DFT results

| compound | space group | theory | result |
|---|---|---|---|
| Ca$_{2}$RhAuN | P4/mmm | r2SCAN meta-GGA | mean Bader basin volume (Ca) 13.0 Å³; mean Bader basin volume (Rh) 22.8 Å³; mean Bader basin volume (Au) 33.0 Å³; mean Bader basin volume (N) 12.7 Å³ |
| MgCuAl | Amm2 | r2SCAN meta-GGA | energy of formation -0.16 eV/atom |
| W$_{5}$NiIr$_{4}$ | P4/mmm | r2SCAN meta-GGA | mean Bader charge (W) 0.82 e; mean Bader charge (Ni) -0.49 e; mean Bader charge (Ir) -0.90 e |
| CsHg(NO$_{3}$)Cl$_{2}$ | P6$_{3}$/mmc | r2SCAN meta-GGA | volume 21.9 Å³/atom |